DD-RSH-CAM predicts that a Nb substitutional on Al (NbAl) in ordered Ga0.75Al0.25P (space group P-43m) (ordered alloy) (remark: less sure for a partly filled d or f shell; a charge may not be stable) has a (2+/+) CTL above the VBM of 0.20 eV, a (2+/+) CTL below the CBM of 2.17 eV, a (0/-) CTL above the VBM of 2.31 eV and a (0/-) CTL below the CBM of 0.06 eV.
r²SCAN gives S on O's site next to Sn on Si's site in alpha-quartz SiO2 (space group P3221) (net spin 0 μB at charge +2 and 1 μB at charge +1, in a metastable form at charge +1) (remark: it has rearranged away from the named sites; one charge is never the lowest (negative U); this method missed its lab check) a (2+/+) CTL above the VBM of 1.16 eV and a (2+/+) CTL below the CBM of 5.45 eV.
DD-RSH-CAM gives H on P's site in InAlP2 (space group P-4m2) (remark: a charge may not be stable) a (-/2-) CTL above the VBM of 2.08 eV and a (-/2-) CTL below the CBM of 0.30 eV.
r2SCAN with HSE06 band edges gives an interstitial Ar atom (Ar_{i}) in rhombohedral yttrium oxyfluoride (space group R-3m) (remark: a lower state may be missing; the carriers may be the host's own; a charge may not be stable; the host's gap may be too narrow) a (0/2-) CTL above the VBM of 6.40 eV and a (0/2-) CTL below the CBM of 0.24 eV.
HSE06 on r2SCAN geometries predicts that Mo interstitial in hydrogenated amorphous silicon nitride (a-SiN:H, 20 at.% H) (averaged over the lowest-energy site in each cell) (remark: not checked against measurements; the glass is a bond-switching model; the guest binds to a flaw of the glass in some cells) has a (3+/+) CTL above the VBM of 1.20 eV.
HSE predicts that a Cd substitutional on Si (CdSi) in silicon carbodiimide nitride (Si2CN4) (space group Aea2) (remark: the host's gap may be too narrow) has a (2+/-) CTL above the VBM of 1.12 eV, a (2+/-) CTL below the CBM of 4.66 eV, a (-/2-) CTL above the VBM of 1.67 eV and a (-/2-) CTL below the CBM of 4.11 eV.
HISS predicts that a Ge substitutional on P (GeP) in gallium phosphide (GaP) (spin-polarized, total moment 1 μB at charge state 0 and 0 μB at charge state -1) (remark: this method missed its lab check) has a (0/-) CTL above the VBM of 0.38 eV and a (0/-) CTL below the CBM of 2.16 eV. As measured, GaP (F-43m) has a defect level above the valence band of 257 meV (for Ge, acceptor). As measured, GaP (zincblende, F-43m) has a defect level above the valence band of 0.265 eV (for Ge, acceptor, P site).
r²SCAN predicts that C on O's site next to La on Hf's site in HfO2 (space group Pca21) (in its lowest form at each charge) (remark: not checked against measurements) has a (0/-) CTL above the VBM of 2.51 eV, a rate of change with pressure of E_T − E_V for the (0/-1) level of -1 meV/GPa and a pressure coefficient of E_C − ε(0/-1) of 12 meV/GPa.
r²SCAN gives a pair made of an Al substitutional on La and a N substitutional on O (AlLa–NO) in hexagonal lanthanum oxide (space group P-3m1) (lowest-energy structure taken separately for each charge) (remark: its two charges lie on unlike sites or axes; not checked against measurements) a (4+/2+) CTL above the VBM of 1.08 eV, a rate of change with pressure of E_T − E_V for the (+4/+2) level of -32 meV/GPa and a pressure coefficient of E_C − ε(+4/+2) of 34 meV/GPa.
r²SCAN predicts that a pair made of a Mg substitutional on Ga and a Ga monovacancy (MgGa–VGa) in gallium nitride (GaN) (spin-polarized, total moment 2 μB at charge state +2 and 1 μB at charge state +1) (remark: the same atoms are lower as another defect; one charge would lose its carrier to a band; this method missed its lab check) has a (2+/+) CTL above the VBM of -0.05 eV and a (2+/+) CTL below the CBM of 2.42 eV.
HSE predicts that a pair made of a Mg substitutional on Al and an interstitial H atom (Mg_{Al}–H_{i}) in aluminum nitride (AlN) (spin-polarized, total moment 1 μB at charge state -1 and 0 μB at charge state -2) (remark: one charge is never the lowest (negative U); the pair isn't bound at some charges) has a (-/2-) CTL above the VBM of 2.89 eV and a (-/2-) CTL below the CBM of 2.71 eV.
DD-r2SCAN predicts that a pair made of a S substitutional on C and a C monovacancy (SC–VC) in 4H-silicon carbide (space group P6_3mc) (on a hexagonal C lattice site and a quasi-cubic C lattice site, respectively, total spin moment 1 μB in the +3 charge state and 0 μB in the +2 charge state) (remark: the pair isn't bound at some charges) has a (3+/2+) CTL above the VBM of 0.77 eV and a (3+/2+) CTL below the CBM of 2.73 eV.